According to r2SCAN, Co23Zr6 in Fm-3m has a largest atomic moment of 2.15 μB, a magnetisation of 1.02 T, a size of the spin polarisation at Fermi level of 23 % and a lead of parallel spins over the best other order of 54 meV per magnetic atom. At the HSE06 level, BeNaP in P6_3/mmc shows a calculated band gap of 2.18 eV. At the r2SCAN level, BiLa3O6 in P2_1/m shows a mean voltage with Li down to 1.5 V of 1.81 V, a capacity for Li down to 1.5 V of 111 mAh/g, a change of volume with Li down to 1.5 V of 20 % and a share of the capacity that fully reducing Bi could supply of 100 %. According to r2SCAN, SnTiO4 in P-42_1m has a bulk modulus of 219 GPa. According to r2SCAN, a (112)-oriented famatinite Cu3SbS4 surface has a surface energy of 0.33 J/m². According to r²SCAN+rVV10, Ga2CaTe2S2 in R-3m has a net magnetic moment of 0.00 μB per atom. At the r2SCAN level, Hg8Cs in I4/mmm shows a net magnetic moment of 0.00 μB per atom. As measured, CdTe (F-43m) has an ionisation energy of 5.7 eV. According to r²SCAN+rVV10, the (10-10) surface of wurtzite CdTe in P63mc has an ionization potential of 5.54 eV.